Simulation summary

bare TiN(100) versus amorphous Si3N4 with 4.3 NH2 and 4.3 NH per nm², initial uptake of (2,4-dimethylpentadienyl)(ethylcyclopentadienyl)ruthenium after the inhibitor pyridine (100 Pa; a full layer wherever it stays), precursor at 10 Pa; transition-state theory on rev-vdW-DF2//r2SCAN+rVV10 (no better than guessing on published processes) (remark: this method missed its lab check on sticking probabilities; first steps on ideal surfaces, not a film's selectivity; one patch of a glass that a learned potential made; the limits are for a further step that takes 1 s or no time; the slab has a lower form; this approach missed its lab check on selectivity; uptake on Si3N4 may be too low; uptake on TiN(100) may be too low); lower end of the estimated range of log10 of the TiN(100) versus Si₃N₄ uptake-rate ratio at 150 °C: -78.5; upper bound of the log10 uptake-rate ratio of TiN(100) to Si₃N₄ at 150 °C: -71.2
rutile tin(IV) oxide, Ba atom occupying a Sn lattice site (BaSn); DD-RSH-CAM; highest stable charge q: 2 e; lowest charge state that is stable: -2 e
electron-impact cracking of SiH(NCO) gas to SiH⁺ + NCO + 2e⁻; ωB97M-V//ωB97X-D3(BJ) (remark: not checked against measurements); reaction threshold energy from thermochemistry at 0 K: 12.48 eV
methylated amorphous SiO2 (a model of SiOCH), with 2.8 Si-CH3 and 1.4 OH per nm², pivalic acid adsorbed, 1.45 nm² cell, gas at 10 Pa; transition-state theory on r2SCAN+rVV10 (remark: not checked against measurements; one patch of a glass that a learned potential made; the slab may have a lower form); log10 θeq of the intact molecule at 250 °C, neglecting reactions: -5.6
acetic acid adsorbed on bare CoSi2(111), ending in a Si-Co-Si trilayer, adsorbed without dissociation, 0.91/nm²; r2SCAN+rVV10 (remark: at best metastable, as a reacted form is lower in r2SCAN+rVV10); shortest O_ads–Si_surf bond distance: 1.81 Å; largest-magnitude change in C-O bond length on adsorption (signed): -0.072 Å; largest-magnitude change in O-H bond length on adsorption (signed): 0.063 Å; maximum change in C–C bond length upon adsorption: -0.015 Å
aluminium antimonide, Be atom occupying an Al lattice site (BeAl), Δμi = 0 for all elements, relative to the elemental phases; r2SCAN+rVV10 with HSE06 band edges (remark: not checked against measurements); midgap formation energy: 0.57 eV; thermodynamically stable charge state at EF = E_VBM + Eg/2: -1 e
a-GaZnO (Ga:Zn = 1:2), Ga atom (bonded to 4 O at 1.81 to 1.89 Å) (the higher in coupling of 2 such), pristine, quenched model 1; HSE06 on r2SCAN geometries (remark: such values missed their lab check; a learned potential made the glass); quadrupole interaction constant C_Q of the ⁷¹Ga nucleus: 11.8 MHz
zinc blende GaN with Zn on 6.25% of the cation sites and compensating vacancies on 2.08% of the N sites, stress-free, one quasi-random Ga45Zn3N47 cell; HSE06 on r2SCAN+rVV10 geometries (remark: not checked against measurements); highest occupied level relative to that of the wurtzite phase, aligned at the anions: 0.09 eV; conduction band minimum relative to that of the wurtzite phase, anion-aligned: 0.03 eV
alpha-aluminum(III) oxide in R3̄c, C interstitial (Cᵢ), N↑ − N↓ equivalent to 1 μB at q = -1 and 0 μB at q = -2; HISS (remark: such values missed their lab check); vertical optical emission energy, conduction band to defect, charge -1 before capture: 1.07 eV; E_opt (vertical), electron photoionization to the conduction band from charge -2: 5.11 eV; vertical PL energy, valence band hole captured by the defect at q = -2: 4.34 eV; optical ionization energy (vertical) for hole detrapping from charge -1: 8.38 eV
the gas-phase dissociative ionization e⁻ + InH2Me → InH2⁺ + CH3 + 2 e⁻; PBE0-D3(BJ)//ωB97X-D3(BJ) (remark: not checked against measurements); reaction threshold energy from thermochemistry at 0 K: 9.34 eV
Si + Nb system (two neutral atoms in free space), energetically lowest electronic state obtained; scalar-relativistic r2SCAN; ΔE from the lowest to the next-lowest electronic configuration found at R = 1.1 Å: 0.45 eV; ΔE from the lowest to the next-lowest electronic configuration found at R = 1.4 Å: 0.33 eV; ΔE from the lowest to the next-lowest electronic configuration found at R = 1.5 Å: 0.05 eV; ΔE from the lowest to the next-lowest electronic configuration found at R = 1.6 Å: 0.36 eV; ΔE from the lowest to the next-lowest electronic configuration found at R = 1.8 Å: 0.83 eV; ΔE from the lowest to the next-lowest electronic configuration found at R = 2 Å: 0.69 eV
clean tungsten (110) surface, reaction [C2H3O2]* + MoCp2H2 → H* + [C2H3O2]MoH(C5H5)2* (MoCp2H2 = bis(cyclopentadienyl)dihydridomolybdenum) at a full inhibitor layer of acetic acid (bound by AcOH → C2H3O2* + ½ H2; 7.4 per nm²), less one molecule per cell,, supercell area of 1.48 nm²; optB88-vdW//r2SCAN+rVV10 (remark: not checked against measurements; from a constrained structure, not a true saddle); apparent barrier (transition state vs. separated reactants): 7.12 eV; transition-state energy relative to the adsorbed state: 7.67 eV
surface reaction Al(CH₃CH(CH₂)CH₃)2(ads) + TiBr₄(ads) → Al(CH₃CH(CH₂)CH₃)2Br(ads) + TiBr₃(ads) on Al-terminated γ-TiAl(110); RPBE//rev-vdW-DF2 (remark: may include the slab's own magnetism; the program warned about an electronic state; close to its periodic image, so may depend on the cell's size; a lower minimum lies just before the saddle); ETS − EIS, with the reactants adsorbed separately as the initial state: 0.36 eV
Au + Hg system (two neutral atoms in free space), lowest electronic state found, unrestricted calculation; scalar-relativistic r2SCAN; mean-square total spin ⟨S²⟩ at a distance of 1 Å: 0.76; mean-square total spin ⟨S²⟩ at a distance of 1.1 Å: 3.76; mean-square total spin ⟨S²⟩ at a distance of 1.2 Å: 1.31; mean-square total spin ⟨S²⟩ at a distance of 1.3 Å: 0.76; mean-square total spin ⟨S²⟩ at a distance of 1.4 Å: 0.76; mean-square total spin ⟨S²⟩ at a distance of 1.5 Å: 0.76
BOC(CF₃)(CHC(CF₃)(O))* → hfac* + B* on the Ir(211) surface, hfac: hexafluoroacetylacetonate; r2SCAN+rVV10//rev-vdW-DF2 (remark: not checked against measurements); ΔrE for separately adsorbed species: 0.30 eV
H-decorated Σ3(112)/[11̄0] STGB in fcc-Rh, 1.41 solutes per nm² of boundary; PBEsol (remark: the same calculation in r2SCAN missed its lab check); min. E_seg, E(most stable segregation site) − E(most stable site in bulk Rh): -0.25 eV
amorphous InGaZnO4, O atom (bonded to 1 In, 1 Ga and 1 Zn; 2.57 Å from the defect) at an O vacancy holding two H (charge +2; as one H on metal and a hydroxyl; the missing O was bonded to 2 Ga and 1 Zn; nearest metals Ga at 1.8 Å, Ga at 1.9 Å, Zn at 2.5 Å, Zn at 3.9 Å and Ga at 3.9 Å); r2SCAN (remark: such values missed their lab check; a learned potential made the glass); oxygen-17 quadrupolar coupling C_Q: 5.04 MHz; ηQ: 0.30
gaseous SnCl3(acac)⁺, doublet, cation of: (acetylacetonato)trichlorotin; ωB97X-D3(BJ); shortest center-to-ligand Sn-Cl distance: 2.258 Å; longest centre–ligand distance r_max(Sn–Cl): 2.270 Å; shortest center-to-ligand Sn-O distance: 2.146 Å; longest centre–ligand distance r_max(Sn–O): 2.331 Å; minimum Cl-Sn-Cl angle: 105 degrees; maximum bond angle θ(Cl-Sn-Cl): 127 degrees
proton dissociation step [Zn(NH₂OH)(H₂O)₅]^2+ <=> [Zn(NH₂OH)(OH)(H₂O)₄]^+ + H^+ in water, ligand, in any protonation state: hydroxylamine; DLPNO-CCSD(T)/CBS//B3LYP-D4 plus ωB97M-V/SMD solvation with no outer waters and a literature proton hydration energy (remark: the same calculation in ωB97M-V/SMD missed its lab check; the method's mean absolute error on like measurements is 4.4 log units; a structure keeps a stray imaginary mode); acidity constant pK_a at 25 °C: 7.2
individual Ru atom on the (111) surface of Cu; r2SCAN+rVV10 (remark: this method missed its lab check on barriers); ΔE_hop, easy direction: 0.021 eV
a-InGaO (In:Ga = 3:1), O atom (bonded to 3 In and 1 Ga; 2.70 Å from the defect) at an O vacancy holding one H (charge -1; as H on metal; the missing O was bonded to 4 In; nearest metals Ga at 1.6 Å, In at 2.2 Å, In at 2.3 Å, In at 2.6 Å and In at 3.7 Å); HSE06 on r2SCAN geometries (remark: such values missed their lab check; a learned potential made the glass; it may ionize in a larger cell; metals trap two of the electrons, and in HSE06 such forms are almost never as stable as charge +1); oxygen-17 quadrupolar coupling C_Q: 3.69 MHz
amorphous In-Ga-Zn oxide (In:Ga:Zn = 1:3:6), interstitial H (charge 0; as H on metal; nearest metals Zn at 1.8 Å, Zn at 1.8 Å, Zn at 2.1 Å, Zn at 2.4 Å and Ga at 3.0 Å); LAK on r2SCAN geometries (remark: not checked against measurements; a learned potential made the glass; the structure isn't a minimum in HSE06; this form is never the stable one in HSE06); standard deviation of the complete electron paramagnetic resonance line shape from hyperfine coupling to indium, gallium and hydrogen nuclei: 11.4 mT; rms width of the whole ESR spectrum from In, Ga and H hyperfine coupling with the dominant nucleus omitted: 5.7 mT; spin PR (fraction of the ~150-atom supercell): 0.079
bixbyite In2O3 in Ia-3, vacancy of In, on the In site with 6 O neighbours at a mean 2.19 Å, net spin 1 μB at charge 0 and 0 μB at charge -1; HSE06 + one-dimensional multiphonon theory (remark: one charge is never the lowest (negative U); a lower electronic state was found; other routes probably dominate; such values missed their lab check badly, and real capture can be far faster); σn(T = 300 K) for direct multiphonon capture of an electron at a defect of charge 0: 1.3e-22 cm²; σn(T = 150 K) for direct multiphonon capture of an electron at a defect of charge 0: 4.1e-24 cm²; σn(T = 450 K) for direct multiphonon capture of an electron at a defect of charge 0: 5.6e-22 cm²; direct multiphonon rate coefficient for electron capture at T = 300 K into the defect with initial charge q = 0: 3.2e-15 cm³/s; activation energy of the electron capture cross-section near 300 K, charge state 0: 0.11 eV
aqueous species Cu(C₆H₅N₃)(H₂O)₅²⁺, octahedral, doublet, ligand bound by 1 ring N, protonated at ring N; ligand, in any protonation state: benzotriazole; B3LYP-D4/C-PCM with 12 explicit outer waters; dav(Cu–N_ring): 2.011 Å; mean Cu–O(H2O) bond length: 2.186 Å; number of hydrogen bonds donated to outer-sphere water molecules: 11; number of hydrogen bonds accepted from outer-sphere water molecules: 4
Ge(001)-(2×1) with no spectator adsorbates around the reaction site, reaction SiH2Cl* → SiHCl* + H* (decomposition of an adsorbed fragment; the group's H moves to a surface Ge atom that is bonded to its site, and its Si atom bonds to a surface Ge atom that is bonded to its site) at neighbouring atoms of two dimers in one row (Ge-SiH2Cl and Ge-Cl), surface supercell of 2.56 nm²; transition-state theory on RPBE//r2SCAN+rVV10 (remark: r2SCAN+rVV10 missed its lab check on barriers; a state with two lone dangling bonds may have a lower, spin-polarized form); log10[k(300 °C)/s⁻¹], starting from the first state of the path: 6.1; log10[k(400 °C)/s⁻¹], starting from the first state of the path: 7.1; log10[k(500 °C)/s⁻¹], starting from the first state of the path: 7.8
gas-phase conversion of HfF₄ to Hf(SiH₃)F₃ via silylation by Si₂H₆ with release of SiH₃F; transition-state theory with Eckart tunneling on ωB97M-V//ωB97X-D3(BJ) (remark: not checked against measurements); log10 k_HPL at 100 °C (k in cm³/molecule/s): -32.9; log10 k_HPL at 200 °C (k in cm³/molecule/s): -28.9; log10 k_HPL at 300 °C (k in cm³/molecule/s): -26.2; log10 k_HPL at 400 °C (k in cm³/molecule/s): -24.3
GaF3(01-12) at its fivefold site, ligand transfer F* + SiHCl(CH3)2 → Cl* + SiHF(CH3)2, which hands Cl to a top Ga atom (originally bonded to 5 F), 2.01 nm² cell; RPBE//r2SCAN+rVV10 (remark: not checked against measurements); adsorption energy E_ads prior to reaction, with negative values for exothermic adsorption: -0.04 eV; energy of reaction from the isolated reactants to the adsorbed products, without desorption: -0.03 eV
an isolated pair of neutral V and Sb atoms, lowest electronic state found, classical scattering by the repulsive part of the potential, by centre-of-mass energy; scalar-relativistic Hartree-Fock (remark: not checked against measurements); diffusion cross section at 100 eV: 4.76 Å²; diffusion cross section at 300 eV: 2.86 Å²; diffusion cross section at 1000 eV: 1.46 Å²; diffusion cross section at 3000 eV: 0.756 Å²
elemental silicon, B–Zn complex (BSi–ZnSi), N↑ − N↓ equivalent to 0 μB at q = -1 and 1 μB at q = -2; HSE06 (remark: the pair isn't bound at some charges); (−1/−2) level relative to the valence band maximum: 0.83 eV; (−1/−2) level's depth below the conduction band minimum: 0.31 eV
solid Mo(C11H14)(CO)3 (C11H14 has SMILES CC1Cc2ccccc2C1C), molecular crystal, space group P212121, 4 formula units per primitive cell, hypothetical packing copied from the Cr analogue; rev-vdW-DF2 (remark: this method missed its lab check on differences between like compounds; this functional's sublimation energies depend on the pseudopotentials); sublimation energy at 0 K without ZPE: 118.1 kJ/mol; enthalpy of sublimation at 298 K, estimated as the static sublimation energy minus 2RT: 113.1 kJ/mol; negative of the intermolecular lattice energy: 121.7 kJ/mol; molecular relaxation energy (gas-phase minimum minus isolated molecule at its crystal geometry): -3.7 kJ/mol
polar o-ZrO₂ with 3.12% of the cations replaced by Mg and 1.56% of the O sites left vacant as compensation, polar-phase (001) in-plane lattice, ε∥ = -1%, this phase in its lowest-energy epitaxial orientation, single quasirandom Zr₃₁MgO₆₃ supercell; LDA (remark: not checked against measurements); shortest axis of the pseudocubic unit cell: 4.964 Å; intermediate edge length of the pseudocubic cell: 5.077 Å; longest pseudocubic lattice constant: 5.151 Å
gas-phase reaction Al(CH3CH(CH2)CH3)2Cl → Al(CH3CH(CH2)CH3)2 + Cl; ωB97M-V//PBE0-D3(BJ) (remark: not checked against measurements); ΔrH(298 K): 525.4 kJ/mol